A Zn atom (bonded to 5 O; 3.73 Å from the defect) at an O vacancy (charge +2; the missing O was bonded to 2 In, 1 Ga and 1 Zn; nearest metals Ga at 2.2 Å, Zn at 2.4 Å, In at 2.4 Å, In at 3.0 Å and Zn at 3.4 Å) in InGaZnO4 in the amorphous state was studied in r²SCAN (remark: such values missed their lab check; a learned potential made the glass), where its ⁶⁷Zn C_Q equals 16.3 MHz and its EFG asymmetry parameter η equals 0.15.

A Zn atom (bonded to 4 O at 1.83 to 2.08 Å) in amorphous phase of In-Ga-Zn-O with 1:1:2 cation stoichiometry (non-defective cell, melt-quench realization 4) was studied in r²SCAN (remark: such values missed their lab check; a learned potential made the glass), where its ⁶⁷Zn C_Q equals -30.1 MHz and its EFG asymmetry parameter η equals 0.64.

Within HSE06 on r²SCAN geometries, a Zn atom (bonded to 3 O; to 4 O without the defect; 2.42 Å from the defect) at an O vacancy (charge +2; the missing O was bonded to 1 Ga and 3 Zn; nearest metals Zn at 2.3 Å, Zn at 2.4 Å, Ga at 2.7 Å, Zn at 2.7 Å and Zn at 3.2 Å) in Ga-Zn-O in the amorphous phase (Ga:Zn at. ratio 1:5) (remark: such values missed their lab check; a learned potential made the glass) is found to have a ⁶⁷Zn C_Q of 57.6 MHz.

A Zn atom (bonded to 4 O; 3.43 Å from the defect) at an O vacancy (charge 0; the missing O was bonded to 2 In and 2 Zn; nearest metals Zn at 1.6 Å, In at 2.0 Å, Zn at 2.1 Å, In at 2.3 Å and Zn at 3.4 Å) in In-Zn-O in the amorphous phase (In:Zn at. ratio 1:1) was studied in r²SCAN (remark: such values missed their lab check; a learned potential made the glass; it may ionize in a larger cell), where its ⁶⁷Zn C_Q equals 22.3 MHz and its EFG asymmetry parameter η equals 0.84.

A Zn atom (bonded to 5 O at 1.97 to 2.15 Å) in amorphous phase of In-Ga-Zn-O with 3:1:1 cation stoichiometry (non-defective cell, melt-quench realization 2) was studied in r²SCAN with semicore states (remark: such values missed their lab check; a learned potential made the glass; the sign means little, as η is near 1), where its ⁶⁷Zn C_Q equals 23.5 MHz.

A Zn atom (bonded to 4 O and 1 H; to 5 O without the defect; 1.86 Å from the defect) at an O vacancy holding one H (charge +1; as H on metal; the missing O was bonded to 2 Ga and 1 Zn; nearest metals Ga at 1.8 Å, Zn at 1.9 Å, Ga at 2.6 Å, Ga at 2.7 Å and Ga at 3.7 Å) in amorphous phase of In-Ga-Zn-O with 2:1:1 cation stoichiometry was studied in LAK on r²SCAN geometries (remark: such values missed their lab check; a learned potential made the glass), where its ⁶⁷Zn C_Q equals -37.9 MHz.

Within HSE06 on r²SCAN geometries, a Zn atom (bonded to 4 O; 3.76 Å from the defect) at interstitial H (charge +1; as a hydroxyl; nearest metals Zn at 2.5 Å, In at 2.5 Å, Zn at 2.7 Å, In at 2.8 Å and Ga at 3.5 Å) in amorphous phase of In-Ga-Zn-O with 3:1:2 cation stoichiometry (remark: such values missed their lab check; a learned potential made the glass; includes a lasting rearrangement of the glass) is found to have a ⁶⁷Zn C_Q of -15.7 MHz.

A Zn atom (bonded to 4 O; 2.56 Å from the defect) at interstitial H (charge +1; as a hydroxyl; nearest metals Zn at 2.2 Å, Zn at 2.6 Å, In at 2.6 Å, In at 2.7 Å and In at 2.8 Å) in amorphous phase of In-Ga-Zn-O with 4:2:3 cation stoichiometry was studied in LAK on r²SCAN geometries (remark: such values missed their lab check; a learned potential made the glass), where its ⁶⁷Zn C_Q equals 19.8 MHz.

A Zn atom (bonded to 4 O; to 5 O without the defect; 2.30 Å from the defect) at interstitial H (charge +1; as a hydroxyl; nearest metals Zn at 2.3 Å, Ga at 2.5 Å, Zn at 2.5 Å, In at 2.6 Å and Zn at 2.9 Å) in amorphous phase of In-Ga-Zn-O with 1:1:4 cation stoichiometry was studied in r²SCAN (remark: such values missed their lab check; a learned potential made the glass; includes a lasting rearrangement of the glass), where its ⁶⁷Zn C_Q equals 19.1 MHz and its EFG asymmetry parameter η equals 0.89.

Within HSE06 on r²SCAN geometries, a Zn atom (bonded to 4 O; 3.74 Å from the defect) at interstitial H (charge -1; as H on metal; nearest metals Zn at 1.6 Å, In at 1.9 Å, In at 3.0 Å, Zn at 3.3 Å and Zn at 3.3 Å) in amorphous phase of In-Ga-Zn-O with 2:2:1 cation stoichiometry (remark: such values missed their lab check; a learned potential made the glass; usually not the lowest form at this charge; includes a lasting rearrangement of the glass; the sign means little, as η is near 1) is found to have a ⁶⁷Zn C_Q of -20.6 MHz.

A Zn atom (bonded to 4 O; 3.67 Å from the defect) at an O vacancy (charge 0; the missing O was bonded to 2 Ga and 1 Zn; nearest metals Ga at 1.5 Å, Ga at 1.6 Å, Zn at 2.1 Å, Zn at 3.4 Å and Ga at 3.5 Å) in amorphous phase of In-Ga-Zn-O with 1:2:1 cation stoichiometry was studied in LAK on r²SCAN geometries (remark: such values missed their lab check; a learned potential made the glass; the sign means little, as η is near 1), where its ⁶⁷Zn C_Q equals -25.1 MHz.

Within r²SCAN, a Zn atom (bonded to 4 O; 3.59 Å from the defect) at an O vacancy holding two H (charge 0; as two H on metals; the missing O was bonded to 1 Ga and 3 Zn; nearest metals Zn at 2.0 Å, Zn at 2.1 Å, Ga at 2.6 Å, Zn at 2.8 Å and Zn at 3.3 Å) in amorphous In-Ga-Zn oxide (In:Ga:Zn = 1:3:6) (remark: such values missed their lab check; a learned potential made the glass) is found to have a ⁶⁷Zn C_Q of 26.4 MHz and an EFG asymmetry parameter η of 0.51.

Within LAK on r²SCAN geometries, a Zn atom (bonded to 4 O; 3.67 Å from the defect) at an O vacancy holding two H (charge 0; as two H on metals; the missing O was bonded to 2 Ga and 1 Zn; nearest metals Ga at 1.8 Å, Zn at 1.9 Å, Ga at 2.2 Å, Zn at 3.2 Å and Ga at 3.2 Å) in amorphous Ga-Zn oxide (Ga:Zn = 1:1) (remark: such values missed their lab check; a learned potential made the glass) is found to have a ⁶⁷Zn C_Q of 9.5 MHz.

A Zn atom (bonded to 4 O; 3.51 Å from the defect) at interstitial H (charge -1; as H on metal; nearest metals Ga at 1.5 Å, Zn at 2.5 Å, In at 2.5 Å, Ga at 3.0 Å and Zn at 3.4 Å) in amorphous phase of In-Ga-Zn-O with 1:3:2 cation stoichiometry was studied in HSE06 on r²SCAN geometries (remark: such values missed their lab check; a learned potential made the glass; usually not the lowest form at this charge), where its ⁶⁷Zn C_Q equals 24.2 MHz.

Within LAK on r²SCAN geometries, a Zn atom (bonded to 4 O; 2.88 Å from the defect) at interstitial H (charge +1; as a hydroxyl; nearest metals Zn at 2.2 Å, Zn at 2.4 Å, Zn at 2.5 Å, Ga at 2.7 Å and Zn at 2.9 Å) in amorphous Ga-Zn oxide (Ga:Zn = 2:1) (remark: such values missed their lab check; a learned potential made the glass; the sign means little, as η is near 1) is found to have a ⁶⁷Zn C_Q of 13.2 MHz.

Within r²SCAN, a Zn atom (bonded to 4 O; 2.43 Å from the defect) at interstitial H (charge -1; as a hydroxyl; nearest metals Zn at 2.4 Å, Zn at 2.4 Å, Zn at 2.6 Å, In at 2.9 Å and In at 3.0 Å) in amorphous phase of In-Ga-Zn-O with 2:1:2 cation stoichiometry (remark: such values missed their lab check; a learned potential made the glass; it may ionize in a larger cell; metals trap two of the electrons, and in HSE06 such forms are almost never as stable as charge +1; includes a lasting rearrangement of the glass) is found to have a ⁶⁷Zn C_Q of -23.8 MHz and an EFG asymmetry parameter η of 0.81.

A Zn atom (bonded to 4 O; 3.13 Å from the defect) at interstitial H (charge +1; as a hydroxyl; nearest metals Ga at 2.4 Å, Zn at 2.5 Å, Zn at 2.6 Å, Zn at 3.1 Å and Ga at 3.2 Å) in amorphous phase of In-Ga-Zn-O with 5:1:3 cation stoichiometry was studied in LAK on r²SCAN geometries (remark: such values missed their lab check; a learned potential made the glass; includes a lasting rearrangement of the glass), where its ⁶⁷Zn C_Q equals 13.6 MHz.

A Zn atom (bonded to 4 O at 1.87 to 2.05 Å) in In-Zn-O in the amorphous phase (In:Zn at. ratio 1:3) (non-defective cell, melt-quench realization 3) was studied in HSE06 on r²SCAN geometries (remark: such values missed their lab check; a learned potential made the glass), where its ⁶⁷Zn C_Q equals -28.6 MHz.

Within r²SCAN with semicore states, a Zn atom (bonded to 4 O at 1.94 to 2.16 Å) in Ga-Zn-O in the amorphous phase (Ga:Zn at. ratio 1:2) (non-defective cell, melt-quench realization 1) (remark: such values missed their lab check; a learned potential made the glass) is found to have a ⁶⁷Zn C_Q of -12.2 MHz.

Within LAK on r²SCAN geometries, a Zn atom (bonded to 4 O; 3.20 Å from the defect) at an O vacancy holding one H (charge +1; as H on metal; the missing O was bonded to 4 Zn; nearest metals Zn at 1.9 Å, Zn at 2.0 Å, Zn at 2.0 Å, Zn at 2.8 Å and Zn at 3.1 Å) in In-Zn-O in the amorphous phase (In:Zn at. ratio 1:5) (remark: such values missed their lab check; a learned potential made the glass) is found to have a ⁶⁷Zn C_Q of 17.0 MHz.

A Zn atom (neighbours O at 1.89, 1.92 and 1.92 Å; nearest metal Zn at 3.06 Å; 2.65 Å from the defect) at an O vacancy (charge +2; the missing O was bonded to 1 In and 3 Zn; nearest metals In at 2.3 Å, Zn at 2.4 Å, Zn at 2.5 Å, Zn at 2.7 Å and Zn at 3.3 Å) in In-Zn-O in the amorphous phase (In:Zn at. ratio 1:2) was studied in LAK on r²SCAN geometries (remark: such values missed their lab check; a learned potential made the glass), where its ⁶⁷Zn C_Q equals 56.4 MHz and its EFG asymmetry parameter η equals 0.04.

Within r²SCAN, a Zn atom (bonded to 3 O; to 4 O without the defect; 3.55 Å from the defect) at an O vacancy holding one H (charge +1; as H on metal; the missing O was bonded to 2 In and 2 Zn; nearest metals Zn at 2.0 Å, In at 2.2 Å, Zn at 2.2 Å, In at 2.3 Å and Ga at 3.7 Å) in amorphous phase of In-Ga-Zn-O with 5:1:6 cation stoichiometry (remark: such values missed their lab check; a learned potential made the glass) is found to have a ⁶⁷Zn C_Q of 50.7 MHz and an EFG asymmetry parameter η of 0.10.

A Zn atom (bonded to 4 O at 1.88 to 2.07 Å) in amorphous phase of In-Ga-Zn-O with 2:1:3 cation stoichiometry (non-defective cell, melt-quench realization 1) was studied in LAK on r²SCAN geometries (remark: such values missed their lab check; a learned potential made the glass), where its ⁶⁷Zn C_Q equals -23.9 MHz.